Computed values

According to DFT-PBEsol, the (10-10) surface of HfNbCSn (P63mc) (8.4 Å film) has a work function of 3.8 eV.
At the BEEF-vdW level, a two-dimensional structure of Mo2VSe6 (#8) (thickness of 2 layers) shows a work function of 5.6 eV.
At the DFT-PBEsol level, the Sc3Cu3SiGe2 (10-10) surface (#189) (16.7 Å thick film) shows a work function of 3.2 eV.
According to DFT-PBEsol, a (10-10) film of La3Pd6Zn2Al (about 10 Å thick (on the ordered crystal's own axes), with Sc for the outermost La) (remark: doubtful: the cells may differ in a second way, such as a distortion that only some of them made, so their differences needn't come from the stated change) has a work function of 4.2 eV.
According to DFT-HSE06, the (110) surface of Sr2Ir (Fm-3m) (12.6 Å film) has a work function of 2.8 eV.
At the DFT-HSE06 level, a (110) film of MgYAuCu (about 7 Å thick, with Ag for the outermost Au) shows a work function of 3.3 eV.
At the DFT-HSE06 level, the Sc2TiB6 (10-10) surface (#191) (9.3 Å thick film) (remark: doubtful) shows a work function of 3.7 eV.
At the DFT-r2SCAN level, the (11-20) surface of BaSr2Mg2In2 (R-3m) (5.2 Å film) shows a work function of 2.7 eV.